Calculated properties

* fluorinated monoclinic ZrO2(-111), with 18.0 F per nm², reaction Zr(CH3)3* + F* → Zr vacancy + ZrF(CH3)3(g) at a top Zr atom (originally bonded to 6 F; already out on the surface, 6.4 Å from its lattice site), in a rebuilt form of the surface, 1.33 nm² cell: RPBE//r²SCAN+rVV10 (remark: not checked against measurements; the last uptake includes an O atom's return to its site; the surface has many rebuilt forms, and lower ones may exist; the surface is metastable, as it has a lower form) energy change on desorption of the etch product 0.59 eV